First-principles data

At the HSE06 ΔSCF on r2SCAN+rVV10 geometries level, a C atom (in C6H18BiClSbSi2; bonded to 3 H and Si; one of 6 alike) of the adsorbed product of the step O-BiCl2* + Sb(SiMe3)3 → O-BiCl(Sb(SiMe3)2)* + SiMe3Cl (earlier: BiCl3 binds at O-H and loses Cl as HCl) on silanol-terminated SiO$_2$ (α-cristobalite, (101) face) with 4.9 single ≡Si–OH sites per nm² (adsorbate coverage of 0.61 per nm²) (remark: its lab check passed, but had no case like this; the product may have lower forms; less sure, as electrons probably drifted into a level that the hole pulls down) shows a core-level C 1s binding energy (from the vacuum level of the adsorbate-free surface, calibrated to one measured line) of 289.46 eV.